PET-MAD-S 1.6 (machine-learned potential) run on Pb₆S₆Se₃Sn₄Te (Cm) finished: volume = 27.7 A^3/atom